Task: estimate the DFT-r2SCAN result for NbN in Fm-3m (under equibiaxial tensile strain in the (111) plane, relaxed along the normal) (remark: in r2SCAN the structure is unstable, or nearly so, even before it's strained).
Answer: distance between the Nb-N neighbours that the load stretches most (at 10% biaxial strain) 2.286 Å, distance between the Nb-N neighbours that the load stretches most (at 12% biaxial strain) 2.301 Å, distance between the Nb-N neighbours that the load stretches most (at 12.9% biaxial strain) 2.306 Å, distance between the Nb-N neighbours that the load stretches most (at 14% biaxial strain) 2.312 Å and distance between the Nb-N neighbours that the load stretches most (at 16% biaxial strain) 2.303 Å